Calculated properties

alpha-GaN, (Cd_Ga–V_Ga) defect complex, spin state with total moment 1 μB for defect charge +1 and 0 μB for defect charge 0 / DFT-HSE06 (remark: the same atoms are lower as another defect) / (+/0) CTL above the VBM 1.06 eV / (+/0) CTL below the CBM 2.16 eV
monoclinic HfO2, Ni_i center, spin state with total moment 0 μB for defect charge 0 and 1 μB for defect charge -1 / DFT-r2SCAN (remark: one charge is never the lowest (negative U); one charge would lose its carrier to a band; this method missed its lab check) / (0/−) CTL above the VBM 4.62 eV / (0/−) CTL below the CBM -0.04 eV